DFT results

1. amorphous InGaZnO4 with a low mass density of 5.53 g cm⁻³, Zn atom (bonded to 5 O at 1.96 to 2.15 Å), defect-free, quenched sample 7: r2SCAN with semicore states (remark: such values missed their lab check; a learned potential made the glass) quadrupole coupling C_Q of ⁶⁷Zn 15.9 MHz
2. InN(0001)-(2×2) with N_ad atoms on an otherwise H-covered surface, reaction NH2* + H* → NH3(g) (recombinative desorption) at an adatom and the nearest rest atom (N-H and In-NH2), 1.30 nm² cell: r2SCAN+rVV10 (remark: this method missed its lab check on barriers; a structure isn't fully relaxed) overall barrier (largest rise from any state to a later one, desorption included) 2.80 eV
3. HfO2(-111) (monoclinic, chlorinated surface, 9.2 Cl/nm²), reaction Hf* + Cl* + CH3SH(g) → Hf(SCH3)* + HCl(g) at a top Hf atom (originally bonded to 4 O and 3 Cl), 1.31 nm² cell: HSE06-D3(BJ)//r2SCAN+rVV10 (remark: not checked against measurements; includes the strain of a crowded layer; may include a rearrangement of the surface) reaction energy of the ligand's uptake 0.07 eV
4. gas-phase reaction Zr(MeCp)(NMe2)3 → Zr(MeCp)H(NMe2)2 + MeN=CH2: transition-state theory on CCSD(T)//PBE0-D3(BJ) (remark: not checked against measurements; the saddle lies below the separated products) log10 of the high-pressure rate constant in s⁻¹ (200 °C) -7.5, log10 of the high-pressure rate constant in s⁻¹ (300 °C) -4.0, log10 of the high-pressure rate constant in s⁻¹ (400 °C) -1.5
5. elemental mercury (Hg) (space group P6/mmm), r2SCAN structure: HSE06 + Boltzmann transport with a constant relaxation time (remark: the same calculation in r2SCAN missed its lab check on Hall coefficients for a constant mean free path; the lattice has imaginary phonons at 295 K in one or more functionals) ordinary weak-field Hall coefficient at 295 K (negative if electron-like) (field along a) -5.62 ×10⁻¹⁰ m³/C, ordinary weak-field Hall coefficient at 295 K (negative if electron-like) (field along c) -5.42 ×10⁻¹⁰ m³/C, ordinary weak-field Hall coefficient at 295 K (negative if electron-like) (averaged over directions) -5.55 ×10⁻¹⁰ m³/C
6. polar Pca2₁ phase of HfO2 with 6.25 cat.% Nb and N on 3.12% of anion sites, stress-free, one quasi-random Hf30Nb2O62N2 cell, single domain, axis 1 the long one and 3 along the polarization as counted from fluorite: r2SCAN+rVV10 clamped-ion piezoelectric constant e33 0.63 C/m², internal-strain part of the piezoelectric constant e33 -2.02 C/m², clamped-ion elastic constant C33 459 GPa
7. alpha-cristobalite SiO2 (101) surface carrying 4.9 × 10¹⁴ NH2/cm², band of the C-H stretch of CH3 bonded to N (the lower in wavenumber of 2 such; one mode per cell) at the reacting site after the step N-H* + Hf(NEtMe)4 → N-Hf(NEtMe)3* + HNEtMe, 1.6 nm² cell: rev-vdW-DF2 (remark: such values missed their lab check in r2SCAN+rVV10; one of several forms of this termination; the product may have lower forms) harmonic wavenumber 2834 cm-1
8. sinoite (disilicon dinitride oxide), B dopant on a Si site, charge +1, spin 1, about C1 symmetry, nucleus: N with 1 B at 1.63 Å and 2 Si at 1.82 Å, with the most spin: r2SCAN on HSE06 geometries quadrupole coupling eQVzz/h of ¹⁴N 3.34 MHz, net spin on the atom (in its Voronoi cell) 0.741 electrons
9. ZrCl4 on an initially clean (10-10) surface of GaN, coverage 1.01 per nm², intact: r2SCAN+rVV10 net Bader charge on the adsorbate -0.23 e, vacuum level shift on adsorption 0.25 eV
10. SiH2(NEt2)2 adsorbed on TiN(111), with a full layer of O in the places of the next N, and H on one O in three, coverage 0.62 per nm², reacted: SiC8H24N2 (with H2 from the surface, on O): r2SCAN+rVV10 (remark: not checked against measurements; an idealized termination; other products may be lower) reactive adsorption energy from the gas (negative if exothermic) -2.16 eV
11. adsorbed SiH4 on β-Si3N4(0001) terminated with 6.0 F plus 6.0 NH per nm², coverage 0.67 per nm², intact: r2SCAN+rVV10 (remark: not checked against measurements) adsorption energy (negative if bound) -0.26 eV
12. InGaZnO4 (R3m) with Si on 6.25% of the Ga sites (7.7×10²⁰ cm⁻³), crystal with Ga and Zn in separate layers, periodic array of neutral dopants, at the undoped r2SCAN lattice, no spin-orbit coupling: LAK on r2SCAN geometries (remark: the same calculation in HSE06 missed its lab check) computed change in the band gap (undoped host with as many electrons in jellium) 0.010 eV, rise of the absorption edge (undoped host with as many electrons in jellium) 0.990 eV, optical effective mass (undoped host with as many electrons in jellium) 0.393 m_e, unscreened plasma energy (undoped host with as many electrons in jellium) 1.64 eV
13. MoI4 + HCl → MoHClI4 (gas phase, oxidative addition): transition-state theory with Eckart tunneling on ωB97M-V//ωB97X-D3(BJ) (remark: this method missed its lab check on rates; needs a change of spin, so may be far slower; may be far slower at low pressure; a path in another spin may be far faster) log10 of the reaction probability per collision (100 °C, singlet path, high-pressure limit) -25.2, log10 of the reaction probability per collision (200 °C, singlet path, high-pressure limit) -20.7, log10 of the reaction probability per collision (300 °C, singlet path, high-pressure limit) -17.7, log10 of the reaction probability per collision (400 °C, singlet path, high-pressure limit) -15.6
14. bare ruthenium(0001), reaction [C2H3N3]* + Ru(tmm)(CO)3 → [C2H3N3]Ru(tmm)(CO)2* + CO (Ru(tmm)(CO)3 = tricarbonyl(trimethylenemethane)ruthenium) at a full inhibitor layer of 1,2,4-triazole (bound by triazole → C2H3N3*; 3.8 per nm²), 1.57 nm² cell: rev-vdW-DF2//r2SCAN+rVV10 (remark: not checked against measurements; from a constrained structure, not a true saddle) transition-state energy (relative to the separated reactants) 1.18 eV, activation barrier (from the adsorbed state) 1.74 eV
15. ZrRhSn (space group P-62c), r2SCAN structure: LAK + Boltzmann transport with a constant relaxation time (remark: the same calculation in r2SCAN missed its lab check on Hall coefficients for a constant mean free path; so anisotropic that a polycrystal's value can lie far from the mean) ordinary weak-field Hall coefficient at 295 K (negative if electron-like) (field along a) -7.80 ×10⁻¹⁰ m³/C, ordinary weak-field Hall coefficient at 295 K (negative if electron-like) (field along c) -3.85 ×10⁻¹⁰ m³/C, ordinary weak-field Hall coefficient at 295 K (negative if electron-like) (averaged over directions) -6.48 ×10⁻¹⁰ m³/C
16. the Al vacancy on fcc Al(331), in a larger cell of 135 sites, ideal cut: RPBE (remark: the same calculation in r2SCAN missed its lab check on pure metals' adatoms) migration barrier (along [-110]) 0.48 eV, migration barrier (across [-110]) 0.98 eV